Simulation summary

compound; space group; system; functional; remark; result
Ru(CH₃)(CO)(a) → Ru(CH₃)(a) + CO(a) on the ruthenium (0001) surface; -; -; optB88-vdW//rev-vdW-DF2; this method puts whole depositions too far uphill; reaction energy (each species adsorbed separately) -0.13 eV
ScAl₇N₈; Cm; carbon atom occupying a nitrogen lattice site, ordered alloy, 4b site with 3 Al and 1 Sc nearest neighbors at an average distance of 1.91 Å; HSE06 hybrid DFT; -; "distance from the C atom to its nearest neighbour, N (charge +5) 1.34 Å; displacement of the C atom from the lattice site (charge +5) 1.65 Å; distance from the C atom to its nearest neighbour, N (charge +4) 1.46 Å; displacement of the C atom from the lattice site (charge +4) 1.56 Å; distance from the C atom to its nearest neighbour, N (charge +3) 1.55 Å; displacement of the C atom from the lattice site (charge +3) 1.51 Å"
a-InGaZnO₄ obtained at a quenching rate of 270 K ps⁻¹; -; "In atom (neighbours O at 2.03, 2.07, 2.11, 2.32 and 2.49 Å; nearest metal Zn at 3.14 Å; 4.53 Å from the defect) at an O vacancy (charge +1; the missing O was bonded to 1 In and 2 Zn; nearest metals Zn at 1.7 Å, In at 1.9 Å, Zn at 2.3 Å, In at 3.3 Å and Zn at 3.3 Å)"; HSE06 on r2SCAN geometries; "not checked against measurements; a learned potential made the glass; it may ionize in a larger cell; this method's Ga and In couplings were 30 to 70% too small in two measured radicals; the isotropic part lacks core polarization; this form is never the stable one in HSE06"; "isotropic ¹¹⁵In hyperfine coupling 52.7 MHz; principal ¹¹⁵In hyperfine value (smallest in size) 51.7 MHz; principal ¹¹⁵In hyperfine value (middle in size) 52.1 MHz; principal ¹¹⁵In hyperfine value (largest in size) 54.2 MHz"
SiMe3(NHSiMe3) adsorbed on bare monoclinic HfO2(-111); -; coverage 0.76 per nm², intact; ωB97M-V//r2SCAN+rVV10; "not checked against measurements; at best metastable, as a reacted form is lower in r2SCAN+rVV10"; adsorption energy (negative if bound) -1.65 eV
rhombohedral perovskite LAO; -; ruthenium atom occupying an aluminum lattice site; HSE06 hybrid DFT; -; "zero phonon line (electron capture at charge +1) 2.84 eV; relaxation energy (electron capture at charge +1) 0.94 eV; mean phonon energy (electron capture at charge +1) 83 meV; lower bound on the Huang Rhys factor (electron capture at charge +1) 11.3; classical barrier to nonradiative capture (electron capture at charge +1) 0.96 eV; emission peak if radiative (electron capture at charge +1) 1.90 eV"
MIM capacitor stack with an amorphous Al₂O₃ dielectric and Pt(111) electrodes; -; interface number 2; HSE06 hybrid DFT; "one small model of the interface; run without spin; this method failed its lab check"; electron barrier from the Fermi level to the oxide's CBM 2.51 eV
conversion of H₂O and SiH(SiH₃)₂(OSiH₃) to SiH(OH)(SiH₃)(OSiH₃) and SiH₄ in an aqueous medium; -; 1 M undissociated species in pure water, implicit solvent only; ωB97M-V/C-PCM//B3LYP-D4; checked against only a few measurements; Gibbs energy of reaction at 25 °C -113.9 kJ/mol
gas-phase dissociative electron attachment e⁻ + AlMe2 → AlMe + CH3⁻; -; -; ωB97M-V//ωB97X-D3(BJ); not checked against measurements; thermochemical threshold energy at 0 K 1.72 eV
loss of one H from SiH₃OC(CH₃)(CHC(CH₃)(O))* to form SiH₂OC(CH₃)(CHC(CH₃)(O))* and H* on iridium (211); -; -; harmonic transition-state theory on optB88-vdW//rev-vdW-DF2; "the same calculation in rev-vdW-DF2 missed its lab check on barriers; it probably has a faster way to split; the saddle is mainly another motion than the bond's breaking"; log10 of the reaction probability per collision from the gas (300 °C) 0.0
LaTe₃ (lanthanum tritelluride); Cmcm; after r2SCAN structural relaxation, unit cell with a < c < b; LAK + Boltzmann transport with a constant mean free path; "the same calculation in r2SCAN missed its lab check; without dispersion, so weakly bound layers or chains may lie too far apart; may not be converged; so anisotropic that a polycrystal's value can lie far from the mean; numerically unsure, as it hardly conducts in one direction"; apparent carrier density from the size of the mean Hall coefficient at 295 K 1.39 ×10²² cm⁻³
wurtzite GaN with Zn on 25% of the cation sites and Si on 25% of the cation sites; -; stress-free, one quasi-random Ga24Zn12Si12N48 cell, single domain; r2SCAN meta-GGA; the same calculation in r2SCAN+rVV10 missed its lab check; "piezoelectric constant d33 2.5 pm/V; piezoelectric constant d31 -1.2 pm/V; piezoelectric constant d15 -2.6 pm/V; piezoelectric constant d33,f of a clamped film (along c) 1.85 pm/V"
amorphous Al₂O₃ with 7.2×10¹⁴ OH/cm²; -; "Mo(CO)6 adsorbed on a full inhibitor layer of bis(dimethylamino)dimethylsilane (bound by SiMe2(NMe2)2 + H* → SiC4H12N* + C2H7N; 1.8 per nm²), 1.11 nm² supercell, gas pressure 10 Pa"; transition-state theory on optB88-vdW//r2SCAN+rVV10; "not checked against measurements; one patch of a glass that a learned potential made; the slab has a lower form; with estimated vibrations"; log10 of the equilibrium fractional coverage by the intact molecule, ignoring reactions (250 °C) -6.5
RhCl₃* + AlI₂* -> AlClI₂* + RhCl₂* on Al/Rh-terminated RhAl (110); -; -; r2SCAN+rVV10//rev-vdW-DF2; "the same calculation in rev-vdW-DF2 missed its lab check; a pose with a barely broken bond is lower; close to its periodic image, so may depend on the cell's size"; activation barrier from the separately adsorbed reactants 0.47 eV
transition state of the gas-phase reaction Hf(CH3O)3Cp + SiH(NH2)3 → HfH(CH3O)2Cp + Si(NH2)3(OCH3); -; "singlet path; second reactant: a molecular model of a hydride on nitride; surface modeled: silicon nitride"; ωB97X-D3(BJ); another of the model's groups binds in the highest saddle, which may lie too low; "magnitude of the imaginary frequency 86 cm-1; Hf-Si distance (additional bond between the two reactants) 2.86 Å; Hf-Si Mayer bond order (additional bond between the two reactants) 0.23; Hf-N distance (additional bond between the two reactants) 2.37 Å; Hf-N Mayer bond order (additional bond between the two reactants) 0.43; total Hirshfeld charge on the first reactant's atoms -0.03 e"
Pbcn TiO₂ (110) slab model (α-PbO₂ prototype, 5 cation layers, no substrate); -; indexed with a = 4.5 Å, b = 5.5 Å, c = 4.9 Å, no adsorbates; r2SCAN on r2SCAN+rVV10 geometries; not checked against measurements; "surface energy (mean of both faces) 1.18 J/m²; magnitude of the difference between its faces' vacuum levels 0.02 eV"
adsorbed O atom on F-precovered Mo(110), F precoverage 7.1 × 10¹⁴ cm⁻²; -; A = 1.12 nm²; r2SCAN+rVV10//rev-vdW-DF2; the same calculation in rev-vdW-DF2 missed its lab check on clean surfaces; "formation energy (against H2O(g) and H2(g)) -1.58 eV; change in adsorption energy from the clean surface (positive if weaker) 0.34 eV"
β-silicon nitride; -; carbon atom occupying a silicon lattice site complexed with a titanium atom occupying a silicon lattice site, charge +1, C1 symmetry, local vibrational mode: the highest of 2, mainly a stretch of N-C; r2SCAN meta-GGA; -; "harmonic wavenumber 1306 cm-1; harmonic wavenumber (¹³C in place of ¹²C at the defect's C) 1274 cm-1; harmonic wavenumber (¹⁵N in place of ¹⁴N at an N 1.36 Å from the defect's C) 1296 cm-1"
monoclinic P21/c ZrO₂ with 6.25% cation-site Be doping and 3.12% of O sites vacant for charge compensation; -; zero stress, one Zr₃₀Be₂O₆₂ special quasirandom structure (SQS); r2SCAN meta-GGA; not checked against measurements; calculated band gap (counting any defect levels) 4.17 eV
gaseous tris(acetylacetonato)indium (In(acac)3); -; "C atom (bonded to 3 H and C; one of 6 alike), isolated, in vacuum"; r2SCAN ΔSCF on r2SCAN+rVV10 geometries; its lab check passed, but lacked some of these elements; "core-level C 1s binding energy (from the vacuum level, calibrated to one measured line) 290.45 eV; core-level C 1s binding-energy shift (relative to C bonded to 4 H in gaseous CH4) -0.39 eV; initial-state part of the C 1s shift (relative to C bonded to 4 H in gaseous CH4) 0.45 eV; final-state (screening) part of the C 1s shift (relative to C bonded to 4 H in gaseous CH4) -0.84 eV"
adlayer of atomic Ru on Ru/Si-terminated CsCl-type RuSi(110); -; A = 0.97 nm²; rev-vdW-DF2; "not checked against measurements; lies above a mixture of thinner and denser layers in rev-vdW-DF2; the program warned about an electronic state"; "mean formation energy per adsorbate (8.2 per nm², against Ru(s)) 1.16 eV; mean formation energy per adsorbate (14.4 per nm², against Ru(s)) 0.82 eV"
HfSi (hafnium monosilicide); Pnma; complex of one Si atom on an Hf site and one Hf vacancy; r2SCAN meta-GGA; "this method missed its lab check on diffusion in compounds; a lower path may exist"; activation energy of diffusion, formation plus migration (along c, stoichiometric crystal at 300 °C) 8.52 eV
the reactant complex of the gas-phase reaction Mo(MeCp)(CO)(NO) + Si(OH)2(OSiH3)2 → MoH(OSi(OH)(OSiH3)2)(MeCp)(CO)(NO); -; "singlet; second reactant: a molecular model of a geminal silanol; surface modeled: silica"; PBE0-D3(BJ)//ωB97X-D3(BJ); not checked against measurements; enthalpy at 298 K relative to the separated reactants -172.5 kJ/mol
CuAl₂ (copper dialuminide); I4/mcm; unsupported nanowire of diameter 0.83 nm with its axis along [001], made, modeled as a periodic Al₁₂Cu₆ cell of 18 atoms; r2SCAN meta-GGA; -; density of states at the Fermi level 0.325 states/(eV atom)
Si (silicon); -; substitutional tellurium atom, global-minimum configuration found for each charge state; HSE06 hybrid DFT; -; "transition level above the valence band top at a hydrostatic volume change of -1.5% (+1/0) 0.989 eV; transition level above the valence band top at a hydrostatic volume change of +1.5% (+1/0) 1.024 eV; transition level above the valence band top at -2% biaxial strain in the (001) plane (+1/0) 0.848 eV; transition level above the valence band top at -1% strain under uniaxial stress along [110] (+1/0) 0.919 eV; transition level above the valence band top at +1% strain under uniaxial stress along [110] (+1/0) 0.961 eV"